formula; space group; functional; bulk modulus [GPa]
KNaH₂; P4/mmm; CHGNet 0.3.0 (machine-learned potential); 16